Calculated properties

PET-MAD-S 1.6+D3(BJ) (machine-learned potential) predicts that Ga4SeS3 in P3m1 has a volume of 22 Å³ per atom.
GGA-PBEsol gives ordered GaSb0.25As0.75 in P-43m, No. 215 (-3% axial strain in the [110] direction) a volume of 24 Å³ per atom.
GGA-PBEsol predicts that CoZnO2 in P3m1 (spins ferromagnetic) has a volume of 12 Å³ per atom.
r²SCAN predicts that LiCa2Tl in Fm-3m has a volume of 28 Å³ per atom.